## amorphous In-Ga-Zn oxide (In:Ga:Zn = 1:3:6), Ga atom (with a share of the trapped electrons; neighbours O at 1.88, 1.93 and 1.97 Å; nearest metal Zn at 2.97 Å; 1.75 Å from the defect) at an O vacancy (charge 0; the missing O was bonded to 1 In, 1 Ga and 1 Zn; nearest metals Ga at 1.7 Å, In at 1.8 Å, Zn at 2.5 Å, Zn at 3.3 Å and Zn at 3.5 Å)
LAK ΔSCF on r2SCAN geometries results
remark: not checked against measurements; a learned potential made the glass
core-level Ga 2p binding-energy shift (relative to its element's mean in the defect-free film): -0.38 eV

## Al<sub>2</sub>O<sub>3</sub>/GaN(0001), Ga atom (bonded to 4 N at 1.94 to 1.95 Å; 6.1 Å into the GaN from the interface at the Ga face (0001) of GaN) in a stack
PBEsol ΔSCF on HSE06 geometries results
remark: atoms' shifts narrowly missed their lab check; one small model of the interface; the glass has partly ordered
core-level Ga 2p binding-energy shift (relative to the mean line inside the GaN): 0.00 eV
initial-state part of the Ga 2p shift (relative to the mean line inside the GaN): 0.00 eV
final-state (screening) part of the Ga 2p shift (relative to the mean line inside the GaN): 0.00 eV

## amorphous InGaZnO<sub>4</sub> generated with a cooling rate of 3 K/ps, Ga atom (neighbours O at 1.83, 1.84, 1.85 and 1.86 Å; nearest metal Zn at 2.90 Å), defect-free, quenched sample 7
r2SCAN ΔSCF results
remark: not checked against measurements; a learned potential made the glass
core-level Ga 2p binding-energy shift (relative to its element's mean in the defect-free film): -0.32 eV

## amorphous In-Ga-Zn-O (In:Ga:Zn = 1:2:1), Ga atom (with a share of the trapped electrons; neighbours O at 1.88, 1.91, 1.98 and 2.15 Å; nearest metal In at 2.79 Å; 3.64 Å from the defect) at interstitial H (charge -1; as a hydroxyl; nearest metals Zn at 2.5 Å, Zn at 2.5 Å, Zn at 2.5 Å, Ga at 3.2 Å and Ga at 3.2 Å)
r2SCAN ΔSCF results
remark: not checked against measurements; a learned potential made the glass; metals trap two of the electrons, and in HSE06 such forms are almost never as stable as charge +1; includes a lasting rearrangement of the glass; without the cell's charged background, about 0.2 eV higher per unit of positive charge
core-level Ga 2p binding-energy shift (relative to its element's mean in the defect-free film): -0.36 eV

## amorphous oxide of In and Ga in the atomic ratio 1:1, Ga atom (neighbours O at 1.81, 1.82 and 1.86 Å; H at 1.58 Å; nearest metal Ga at 2.88 Å; 1.58 Å from the defect) at an O vacancy holding one H (charge -1; as H on metal; the missing O was bonded to 3 In and 1 Ga; nearest metals In at 2.0 Å, Ga at 2.1 Å, In at 2.2 Å, In at 2.4 Å and Ga at 3.2 Å)
LAK ΔSCF on r2SCAN geometries results
remark: not checked against measurements; a learned potential made the glass; it may ionize in a larger cell; metals trap two of the electrons, and in HSE06 such forms are almost never as stable as charge +1; without the cell's charged background, about 0.2 eV higher per unit of positive charge
core-level Ga 2p binding-energy shift (relative to its element's mean in the defect-free film): -0.22 eV

## amorphous In-Ga-Zn-O (In:Ga:Zn = 4:2:3), Ga atom (neighbours O at 1.87, 1.89, 1.93 and 1.94 Å; H at 1.81 Å; nearest metal In at 3.02 Å; 1.81 Å from the defect) at interstitial H (charge -1; as H on metal; nearest metals Ga at 1.8 Å, In at 1.8 Å, Zn at 2.5 Å, In at 2.8 Å and Ga at 2.8 Å)
r2SCAN ΔSCF results
remark: not checked against measurements; a learned potential made the glass; usually not the lowest form at this charge; without the cell's charged background, about 0.2 eV higher per unit of positive charge
core-level Ga 2p binding-energy shift (relative to its element's mean in the defect-free film): 0.06 eV

## amorphous oxide of In and Ga in the atomic ratio 1:5, Ga atom (with a share of the trapped electrons; neighbours O at 1.88, 1.97 and 2.02 Å; H at 1.71 Å; nearest metal In at 2.59 Å; 1.71 Å from the defect) at an O vacancy holding one H (charge -1; as H on metal; the missing O was bonded to 3 Ga; nearest metals Ga at 1.8 Å, Ga at 1.9 Å, Ga at 2.2 Å, Ga at 3.3 Å and Ga at 3.9 Å)
r2SCAN ΔSCF results
remark: not checked against measurements; a learned potential made the glass; metals trap two of the electrons, and in HSE06 such forms are almost never as stable as charge +1; without the cell's charged background, about 0.2 eV higher per unit of positive charge
core-level Ga 2p binding-energy shift (relative to its element's mean in the defect-free film): -0.48 eV

## Al<sub>2</sub>O<sub>3</sub>/In<sub>0.5</sub>Ga<sub>0.5</sub>As(110), Ga atom (bonded to 3 As at 2.43 to 2.46 Å; 0.0 Å from the defect's centre; 1.3 Å into the In0.5Ga0.5As from the interface) at a Ga dangling bond (backed by three As) (charge +1; 1.3 Å into the In0.5Ga0.5As from the interface) in a stack
PBEsol ΔSCF on HSE06 geometries results
remark: atoms' shifts narrowly missed their lab check; one small model of the interface; the alloy is an ordered stand-in
core-level Ga 2p binding-energy shift (relative to the mean line inside the In0.5Ga0.5As without the defect): 0.55 eV
initial-state part of the Ga 2p shift (relative to the mean line inside the In0.5Ga0.5As without the defect): 0.51 eV
final-state (screening) part of the Ga 2p shift (relative to the mean line inside the In0.5Ga0.5As without the defect): 0.04 eV

## amorphous oxide of Ga and Zn in the atomic ratio 1:2, Ga atom (with a share of the trapped electrons; neighbours O at 1.88, 1.89 and 1.90 Å; nearest metal Ga at 2.56 Å; 1.6 Å from the defect) at an O vacancy (charge 0; the missing O was bonded to 2 Ga and 1 Zn; nearest metals Ga at 1.6 Å, Ga at 1.6 Å, Zn at 2.9 Å, Zn at 3.4 Å and Zn at 3.4 Å)
HSE06 ΔSCF on r2SCAN geometries results
remark: not checked against measurements; a learned potential made the glass; includes a lasting rearrangement of the glass
core-level Ga 2p binding-energy shift (relative to its element's mean in the defect-free film): -0.21 eV

## amorphous In-Ga-Zn-O (In:Ga:Zn = 2:3:1), Ga atom (neighbours O at 1.82, 1.84, 1.86 and 1.89 Å; nearest metal Zn at 2.87 Å; 2.94 Å from the defect) at interstitial H (charge +1; as a hydroxyl; nearest metals Ga at 2.4 Å, Ga at 2.7 Å, In at 2.7 Å, Zn at 2.8 Å and Ga at 2.9 Å)
r2SCAN ΔSCF results
remark: not checked against measurements; a learned potential made the glass; without the cell's charged background, about 0.2 eV higher per unit of positive charge
core-level Ga 2p binding-energy shift (relative to its element's mean in the defect-free film): -0.05 eV

## amorphous In-Ga-Zn-O (In:Ga:Zn = 1:3:2), Ga atom (neighbours O at 1.81, 1.83, 1.89 and 1.91 Å; nearest metal In at 3.03 Å), defect-free, quenched sample 4
r2SCAN ΔSCF results
remark: not checked against measurements; a learned potential made the glass
core-level Ga 2p binding-energy shift (relative to its element's mean in the defect-free film): -0.04 eV

## amorphous In-Ga-Zn-O (In:Ga:Zn = 2:2:1), Ga atom (with a share of the trapped electrons; neighbours O at 1.92, 1.95 and 2.05 Å; nearest metal In at 2.72 Å; 3.22 Å from the defect) at interstitial H (charge -1; as a hydroxyl; nearest metals Zn at 2.6 Å, In at 2.7 Å, In at 2.8 Å, In at 3.0 Å and Ga at 3.2 Å)
LAK ΔSCF on r2SCAN geometries results
remark: not checked against measurements; a learned potential made the glass; metals trap two of the electrons, and in HSE06 such forms are almost never as stable as charge +1; includes a lasting rearrangement of the glass; without the cell's charged background, about 0.2 eV higher per unit of positive charge
core-level Ga 2p binding-energy shift (relative to its element's mean in the defect-free film): -0.59 eV